DFT results

r2SCAN+rVV10//rev-vdW-DF2 gives CH₃CH(CH₃)NC(CH₃)NC(CH₃)₂O* dissociation into CH₃CH(CH₃)NC(CH₃)N* and CH₃C(CH₃)O* on Cu(111) (remark: the same calculation in rev-vdW-DF2 missed its lab check) a forward barrier E_a,fwd, referenced to the adsorbed reactant of 0.83 eV.

LAK on r2SCAN geometries gives an In atom (bonded to 6 O; 3.77 Å from the defect) at an O vacancy (charge +2; the missing O was bonded to 2 In and 1 Ga; nearest metals Ga at 2.4 Å, In at 2.5 Å, In at 2.5 Å, Ga at 3.0 Å and Zn at 3.1 Å) in amorphous form of InGaZnO₄ (remark: such values missed their lab check, which had only other elements; a learned potential made the glass) an indium-115 quadrupolar coupling C_Q of -198 MHz.